First-principles data

Q: What does DFT-PBEsol give for Br3 Cl1 K1 O1 V1 in P1, #1 (-0.75% isotropic strain within the (001) plane)?
A: The calculated minimum direct band gap is 0.892 eV.

Q: What does RS-DDH give for Mo2 S1 Se2 Te3 W1 in Cm, #8 (+1.5% isotropic strain within the (001) plane)?
A: The calculated minimum direct band gap is 1.545 eV.

Task: estimate the DFT-PBEsol result for Br5 In2 K3 in I4/mmm, #139.
Answer: calculated minimum direct band gap 1.551 eV

Q: What does DFT-HSE06 give for B3 N2 P1 in I-4m2, #119 (external pressure of 12 GPa)?
A: The calculated minimum direct band gap is 2.640 eV.

Q: What does DD-r2SCANH give for PtSiS in Pca21?
A: The calculated minimum direct band gap is 2.278 eV.

Q: What does HSE06+D3(BJ) give for Hf1 S4 Sn1 in P-3m1, #164?
A: The calculated minimum direct band gap is 2.568 eV.

Task: estimate the GLLB-SC result for Bi1 Br2 Sb1 Te2 in Pm, #6.
Answer: calculated minimum direct band gap 1.821 eV

Experimentally, Ga0.5In0.5P (alloy, F-43m) has a band gap of 1.9 eV (298 K, direct, random alloy (disordered Ga/In)).
Task: estimate the DFT-HSE06 result for Ga1 In1 P2 in P3m1, #156.
Answer: calculated minimum direct band gap 1.486 eV